DFT results

| crystal | space group | case | method | ionization energy [eV] |
|---|---|---|---|---|
| α-lead(II) fluoride (010) surface | No. 62 | 5.8 Å film | DFT (LDA) | 6.36 |
| tetragonal InTe | I4/mcm | (101) surface, 8.3 Å film | DFT (LDA) | 4.62 |
| YScInN3 (010) surface | No. 44 | 7.0 Å film | DFT (LDA) | 4.19 |
| Zn3S2Se (100) surface | No. 44 | 3.8 Å film | HSE06@PBE | 6.70 |